First-principles data

formula	symmetry	case	method	result
cubic PbNiCoCd	F$\bar{4}$3m, #216	on the lattice of CdRhNiPb	DFT (PBEsol)	near-Fermi-level density of states (DOS, window half-width ≈ 0.2 eV) 0.740 states/eV per atom; Fermi velocity averaged over the Fermi surface 3.389 10⁵ m/s; spin polarisation in the vicinity of the Fermi level -41.90 %; maximum site-projected spin moment 1.150 μB
NbPd2	Cmcm	-	r2SCAN meta-GGA	ΔH$_{f}$ -0.40 eV atom⁻¹
Cd3SbBrCl2	Pm	-	DFT (PBEsol)	v$_{L}$ (polycrystal) 2.241 km/s; aggregate shear-wave velocity V$_{S}$ 1.205 km/s; Θ$_{D}$ (elastic) 124.8 K
Sc4InN5	Immm	-	DFT (PBEsol)	calculated minimum vertical band gap 0.735 eV